First-principles data

* (101)-oriented alpha-cristobalite SiO₂ with 4.9 Q3 Si-OH surface sites per nm², band of the bend of OH bonded to Si (mixed with the Si-O stretch of OH bonded to Si; motion of the slab's own bonds; the higher in wavenumber of 2 such; one mode per cell) at the reacting site after the step O-H* + MoOCl4 → O-MoOCl3* + HCl, slab model with a cell area of 1.6 nm²: r2SCAN+rVV10 (remark: the product may have lower forms) share of the named motion in the band 40 %